Simulation summary

zinc-blende CdSe was studied in RPA@r2SCAN, where its total energy with respect to the NiAs structure type equals -115.9 meV per atom.
9R perovskite BaSiO₃ (under biaxial strain of +1.5% in the (0001) plane, other dimensions fixed) was studied in HSE03, where its computed direct gap Eg,dir equals 4.960 eV.
Within GGA-PBEsol, Sc3Co2Ag3 (space group P-62m) is found to have an elastic tensor component C33 of 118.7 GPa, an elastic tensor component C44 of 41.90 GPa, a VRH Poisson's ratio of 0.341, an isotropic aggregate VP of 4.698 km s⁻¹, a polycrystalline shear wave velocity of 2.310 km s⁻¹ and a Debye temperature ΘD from the average sound velocity of 303.0 K.
Within r²SCAN, CsBrF₂ (space group R3̄m) is found to have an elastic tensor component C11 of 20.63 GPa, an elastic tensor component C12 of 13.23 GPa, an elastic tensor component C13 of 10.99 GPa, an elastic tensor component C33 of 12.86 GPa and an elastic tensor component C44 of -0.40 GPa.